DFT results

1. a Σ7(123) grain boundary in Rh with H in hole 1 and S in hole 3 and H for its roomy atom and P for its tight atom: r2SCAN (our DFT code, on a learned potential's structure, coarse mesh) segregation energy per defect -0.914 eV, boundary energy -0.809 J/m²
2. Cu Σ5(310) GB + S_i (site 1) + S_Cu (tight site): LDA (Quantum ESPRESSO, on a learned potential's structure) segregation energy per defect -1.07 eV
3. a Σ7(123) grain boundary in Mo with C in hole 1: PET-MAD (a learned potential) segregation energy per defect -1.54 eV, boundary energy 0.41 J/m², excess volume 0.245 Å
4. a Σ19(331) grain boundary in Co with S in hole 1: PET-OMATPES (a learned potential) segregation energy per defect -1.22 eV, boundary energy -0.0675 J/m², excess volume 0.985 Å
5. a Σ3(111) grain boundary in Ir with B in hole 1: r2SCAN (our DFT code, relaxing) segregation energy per defect -0.71 eV, boundary energy -1.58 J/m², excess volume 1.05 Å
6. Cl-doped Ir Σ11(113) GB (interstitial site 1): PET-MAD (a learned potential) segregation energy per defect -1.59 eV, excess volume 1.33 Å
7. Σ3(111) grain boundary in Mo with O at interstitial site 1 and C at interstitial site 3: PET-MAD (a learned potential) segregation energy per defect -1.50 eV, boundary energy -0.989 J/m², excess volume 1.06 Å
8. W Σ3(112) GB with interstitial B (site 1) and substitutional Cl (large-volume site) in a 2× supercell: PET-MAD (a learned potential) segregation energy per defect -1.00 eV, excess volume 0.901 Å
9. Σ17(410) grain boundary in Cu with substitutional C at the loose site: PET-MAD (a learned potential) segregation energy per defect 0.493 eV, boundary energy 1.26 J/m², excess volume 0.696 Å
10. W Σ3(111) with substitutional S at the compressed GB site: r2SCAN (our DFT code, relaxing) segregation energy per defect -3.27 eV, boundary energy -0.365 J/m², excess volume 0.917 Å, specific resistance 1.806 fΩ m²
11. Σ9(114) grain boundary in W, second form, with B in hole 1 and B in hole 2 and C in hole 3: PET-MAD (a learned potential) segregation energy per defect -3.12 eV, boundary energy -0.695 J/m², excess volume 0.536 Å
12. a (10-12) grain boundary in Ru with S in hole 1 and C in hole 3: PET-MAD (a learned potential) segregation energy per defect -0.651 eV, excess volume 1.01 Å
13. Σ17(410) grain boundary in Cu with vacancies at both the loose site and the tight site: PET-MAD (a learned potential) segregation energy per defect -0.335 eV, excess volume 0.842 Å
14. Σ17(410) grain boundary in Cu with substitutional O at the loose site: PET-MAD (a learned potential) segregation energy per defect -0.809 eV, boundary energy 0.465 J/m², excess volume 0.860 Å
15. Ru (10-14) GB with O at interstitial site 1 and at the large- and small-volume substitutional sites: PET-MAD (a learned potential) segregation energy per defect -1.61 eV, boundary energy -1.24 J/m², excess volume 1.30 Å
16. Co Σ7(123) GB with interstitial P at site 1: r2SCAN (our DFT code) segregation energy per defect -1.30 eV, boundary energy 0.499 J/m²